DFT results

We ran r2SCAN on HSE06 geometries on a B-on-Al substitution neighboring the N self-interstitial (B(Al)–N(i)) in AlN (charge +2, spin 1/2, about Cs symmetry, nucleus: N with 1 N at 1.41 Å and 3 Al at 1.94 to 2.21 Å, 1.41 Å from the atom with the most spin) (remark: in a test radical the isotropic part was over 25% off the all-electron value) and found that its isotropic ¹⁴N hyperfine coupling a is 6.18 MHz and its axial ¹⁴N hyperfine coupling b (A∥ = a + 2b) is 7.49 MHz.
When a B-on-Si substitution neighboring antisite N on the O sublattice (B(Si)–N(O)) in sinoite (Si2N2O) (charge -1, spin 1/2, about C1 symmetry, nucleus: N with 3 Si at 1.71 to 1.74 Å, 2.72 Å from the atom with the most spin) is calculated with DD-PBE0 on HSE06 geometries, the isotropic ¹⁴N hyperfine coupling a is 8.35 MHz, the axial ¹⁴N hyperfine coupling b (A∥ = a + 2b) is 1.95 MHz, the quadrupole coupling eQVzz/h of ¹⁴N is -2.16 MHz and the net spin on the atom (in its Voronoi cell) is 0.033 electrons.
We ran HSE06 hybrid DFT on a Fe-on-Ga substitution neighboring a Be interstitial (Fe(Ga)–Be(i)) in GaN (charge +2, spin 5/2, about Cs symmetry, nucleus: N with 3 Ga at 1.94 to 1.96 Å and 1 Fe at 1.96 Å, 1.96 Å from the atom with the most spin) and found that its isotropic ¹⁴N hyperfine coupling a is 5.29 MHz, its axial ¹⁴N hyperfine coupling b (A∥ = a + 2b) is 0.98 MHz, its quadrupole coupling eQVzz/h of ¹⁴N is -0.54 MHz, its field-gradient asymmetry η is 0.31, its net spin on the atom (in its Voronoi cell) is 0.179 electrons and its net s spin on the atom (in its PAW sphere) is 0.010 electrons.
We ran HSE06 hybrid DFT on a Ta-on-Hf substitution neighboring a N interstitial (Ta(Hf)–N(i)) in monoclinic HfO2 in P21/c, no. 14 (charge +1, spin 1/2, about C1 symmetry, nucleus: N with 1 O at 1.34 Å, 1 Ta at 2.10 Å and 2 Hf at 2.20 to 2.44 Å, part of the defect and with the most spin) (remark: this charge is never the stable one) and found that its isotropic ¹⁴N hyperfine coupling a is 17.4 MHz, its axial ¹⁴N hyperfine coupling b (A∥ = a + 2b) is 29.2 MHz, its quadrupole coupling eQVzz/h of ¹⁴N is -4.78 MHz, its field-gradient asymmetry η is 0.87, its net spin on the atom (in its Voronoi cell) is 0.543 electrons and its net s spin on the atom (in its PAW sphere) is 0.013 electrons.
When a C-on-B substitution neighboring a C-on-N substitution (C(B)–C(N)) in cubic BN (charge +1, spin 1/2, about Cs symmetry, nucleus: N with 1 C at 1.52 Å and 3 B at 1.58 to 1.60 Å, 2.43 Å from the atom with the most spin) is calculated with r2SCAN on HSE06 geometries (remark: in a test radical the isotropic part was over 25% off the all-electron value), the isotropic ¹⁴N hyperfine coupling a is 3.18 MHz and the axial ¹⁴N hyperfine coupling b (A∥ = a + 2b) is 1.76 MHz.
We ran HSE06 hybrid DFT on a Pd-on-Si substitution (Pd(Si)) in β-Si3N4 in P63/m, no. 176 (charge -2, spin 1, about Cs symmetry, nucleus: N with 3 Si at 1.73 to 1.77 Å, 3.11 Å from the atom with the most spin) and found that its isotropic ¹⁴N hyperfine coupling a is 3.37 MHz, its axial ¹⁴N hyperfine coupling b (A∥ = a + 2b) is 0.59 MHz, its quadrupole coupling eQVzz/h of ¹⁴N is -2.32 MHz, its field-gradient asymmetry η is 0.24, its net spin on the atom (in its Voronoi cell) is 0.023 electrons and its net s spin on the atom (in its PAW sphere) is 0.002 electrons.